Sc4CP2 (I4/mmm, #139) by PET-OMat-S (machine-learned potential) (remark: without LO-TO splitting) → highest zone-center phonon 643 cm-1
C52H46O4 (P-1), at 1 GPa by rVV10 (remark: without LO-TO splitting) → highest zone-center phonon 3179 cm-1
NiMgAs (nickel magnesium arsenide) (F-43m, #216) by DFT (PBEsol) (remark: without LO-TO splitting) → highest zone-center phonon 290 cm-1
C6H3F5O3Se (P-1, #2), external pressure of 0.5 GPa by MACE-MPA-0+D3(BJ) (machine-learned potential) (remark: without LO-TO splitting) → highest zone-center phonon 3128 cm-1
CaRuO4 (I41/a) by SevenNet-0 (machine-learned potential) (remark: not the ground state; without LO-TO splitting) → highest zone-center phonon 780 cm-1
Y2SeO6 (I-42m, #121) by MACE-MPA-0 (machine-learned potential) (remark: without LO-TO splitting) → highest zone-center phonon 879 cm-1
Nb4Co3Ni3Cu2 intermetallic (Pm, #6) by PET-OMat-S (machine-learned potential) (remark: without LO-TO splitting) → highest zone-center phonon 363 cm-1
LaVS4 (lanthanum vanadium sulfide) (I41/a, #88) by optPBE-vdW (remark: without LO-TO splitting) → highest zone-center phonon 455 cm-1
Fe2Al3Ga intermetallic (Fd-3m, #227) by DFT (PBEsol) (remark: without LO-TO splitting) → highest zone-center phonon 374 cm-1
PbAuF5 (lead gold fluoride) (P-1, #2) by DFT (PBEsol) (remark: without LO-TO splitting) → highest zone-center phonon 550 cm-1
Pb3SSe2 (P-3m1, #164), (0001) biaxial strain, ε = +0.75% by DFT (r2SCAN) (remark: without LO-TO splitting) → highest zone-center phonon 200 cm-1
Ca2TaN3 (calcium tantalum nitride) (C2/m, #12) by SevenNet-0 (machine-learned potential) (remark: without LO-TO splitting) → highest zone-center phonon 587 cm-1
La2Au6Zn (P-3m1) by PET-MAD-S 1.6 (machine-learned potential) (remark: without LO-TO splitting) → highest zone-center phonon 186 cm-1
Rh8Li3ZnGe4 (rhodium lithium zinc germanide) (I4/mmm, #139) by MACE-MPA-0 (machine-learned potential) (remark: without LO-TO splitting) → highest zone-center phonon 421 cm-1
Cr2TiTa2C5 (R3m) by SevenNet-l3i5 (machine-learned potential) (remark: without LO-TO splitting) → highest zone-center phonon 669 cm-1
lithium metagermanate (Cc, #9) by rigid-ion Morse (force field) (remark: without LO-TO splitting) → highest zone-center phonon 897 cm-1